First-principles data

GeSb2Se2Te2 (R3m) by rev-vdW-DF2 => lattice constant a 4.160 Å, lattice constant c 39.98 Å
Y<sub>4</sub>MgZnS<sub>8</sub> (F-43m), P<sub>S</sub> center (next to 1 Zn), doped with 6.25% phosphorus by r2SCAN meta-GGA => lattice constant a 11.07 Å, mean distance from the doped site to its nearest neighbour 2.359 Å, change in volume per atom 0.508 %